Computed values

Formula, Symmetry, Case, Functional, Remark, Result
Si dangling bond (backed by three O) with added F near the interface of nitrided SiO2 on Si0.75Ge0.25(110) strained to Si, -, 6.1 Å from interface 1 on the amorphous SiO2 side, HSE06, "one site in one model; the site was built around H, so may be tight; a lower structure may be missing; not checked against measurements", "E_pass (vs. F2 molecules, EF at Si0.75Ge0.25 midgap, exothermic if negative) -6.14 eV; passivation energy ΔE_pass with HF as precursor and 1/2 H2 as by-product (negative = exothermic), EF at midgap of Si0.75Ge0.25 -3.24 eV"
tetragonal (P42/nmc) ZrO2 with Se on 3.12% of the anion sites, -, "variable-cell relaxation to zero stress, Zr32O62Se2 supercell", HSE06, "not checked against measurements; the tetragonal cell is distorted, and is tetragonal only on average", shortest axis of the pseudocubic unit cell 5.145 Å; intermediate-length cell edge in the pseudocubic setting 5.153 Å; longest pseudocubic axis 5.324 Å
H interstitial in amorphous In-Sn-O (In:Sn = 5:1), -, "charge state -1, H bonded to two In atoms (1.80 and 1.96 Å), closest O 2.63 Å away from H", r²SCAN, a learned potential made the glass; this method's wavenumbers just missed their lab check, frequency of the highest harmonic H mode 1538 cm^-1; q_Bader(H) -0.39 e
adsorbate-free Ir(111), -, "surface Ir atom (bonded to 9 Ir, and to Cl of the adsorbate; 0.1 Å above the adsorbate-free surface's top heavy atom; one of 2 alike) beside intact adsorbed WOCl4, surface coverage 0.98 nm⁻²", RPBE ΔSCF on r²SCAN+rVV10 geometries, "its lab check passed, but had no case like this; partly dissociated, with a bond stretched by over 18%; at best metastable, as a reacted form is lower", "Ir 4f7/2 binding energy (referenced to the Fermi level, calibrated to one measured line) 60.60 eV; ΔEB(Ir 4f7/2) relative to the substrate line -0.21 eV"
the reaction Mo(PF3)6* → Mo(PF3)5* + PF3* on Mo(110) precovered with 1.7 PF3 per nm², -, 1.75 nm² cell, rev-vdW-DF2, "this method missed its lab check on clean surfaces' barriers; a lower path, on which other bonds change too, may exist; only an estimate, as no saddle converged; the clean surface's value is doubtful", "ΔEa,app (covered − clean), with gas-phase reference states 0.12 eV"
second transition state in the aqueous cleavage of the B-N bond of B(NH2)2-NHB(NH2)2 (a cluster model of boron nitride) by HF with H3O⁺, -, "3 further explicit waters, etchant at 1 mol/L, its parts already together, associative path; at this point: H transfer", ωB97M-V/SMD//B3LYP-D4, -, WBI(B–N_leaving) 0.83; intrinsic atomic orbital (IAO) charge on the B center 0.88 e; IAO charge q(N) of the leaving atom -0.86 e
IrO2, P42/mnm, "K on Ir's site, rich limits set by the pure elements or spontaneous vacancies, ignoring other compounds", optB86b-vdW on r²SCAN geometries, not checked against measurements, "solution energy of K under Ir-rich conditions, relative to bulk K 2.27 eV; solution energy of K under O-rich conditions, relative to bulk K -0.57 eV"
gaseous MoOCl(OtBu), -, name: (tert-butoxo)chlorooxomolybdenum, binary-encounter-Bethe (BEB) theory on G0W0 levels//ωB97X-D3(BJ), not checked against measurements, Maxwell-averaged electron ionisation rate coefficient ⟨σv⟩ at Te = 2 eV 4.8e-16 m³/s; Maxwell-averaged electron ionisation rate coefficient ⟨σv⟩ at Te = 3 eV 4.1e-15 m³/s; Maxwell-averaged electron ionisation rate coefficient ⟨σv⟩ at Te = 5 eV 2.8e-14 m³/s; Maxwell-averaged electron ionisation rate coefficient ⟨σv⟩ at Te = 10 eV 1.5e-13 m³/s
"TiN/Al0.67Sc0.33N/TiN stack in short circuit ((0001)-oriented wurtzite film, Ti-terminated (111) electrodes)", -, "8 cation planes thick, ordered alloy with zigzag chains of the rarer cation, rock-salt TiN strained to fit the film, abrupt single-domain model, with Mo in place of the metal of the electrode's first plane at its top interface", r²SCAN+rVV10, not checked against measurements; the electrode is strained by up to 5.6%; an electrode reconstructed, "average electron barrier of the two contacts, poled up minus poled down -0.11 eV; up-polarity energy with respect to down polarity -0.55 J/m²; top-electrode voltage that equalises the energies of the two polarisation states (to first order) 0.24 V"
"F-adsorbed AlN(10-10) (θ = 4.3 F/nm², initially adsorbate-free surface)", -, surface area of 0.93 nm² per cell, r²SCAN+rVV10, "a rebuilt layer, which a real surface needn't reach; from a provisional projection", "ICOHP(F-Al), mean for added F bonded to 1 Al -7.77 eV; avg. F-Al bond order from ICOBI, added F on 1 Al 0.64"
"indium gallium oxide (amorphous, 2 In per 1 Ga)", -, "O atom (neighbours In at 2.14 Å (which has 5 O), In at 2.20 Å (5 O), In at 2.25 Å (4 O), In at 2.40 Å (6 O); 2.35 Å from the defect) at an O vacancy holding one H (charge -1; as H on metal; the missing O was bonded to 2 In and 1 Ga; nearest metals Ga at 1.5 Å, In at 2.0 Å, In at 2.6 Å, In at 3.2 Å and Ga at 3.2 Å)", r²SCAN ΔSCF, "not checked against measurements; a learned potential made the glass; it may ionize in a larger cell; metals trap two of the electrons, and in HSE06 such forms are almost never as stable as charge +1; without the cell's charged background, about 0.2 eV higher per unit of positive charge", "O 1s chemical shift in binding energy, referenced to the average of all O sites in the defect-free film 0.05 eV"
"gallium zinc oxide (amorphous, 1 Ga per 1 Zn)", -, "O atom (bonded to 2 Ga and 1 Zn; 2.94 Å from the defect) at an O vacancy with one H 2.4 Å away (charge -1; as H on metal; the missing O was bonded to 1 Ga and 2 Zn; the metals nearest to the vacant site are Ga at 1.4 Å, Zn at 1.6 Å, Zn at 1.7 Å, Ga at 3.3 Å and Ga at 3.4 Å)", LAK on r²SCAN geometries, "such values missed their lab check; a learned potential made the glass; metals trap two of the electrons; the sign means little, as η is near 1", C_Q(¹⁷O) -3.59 MHz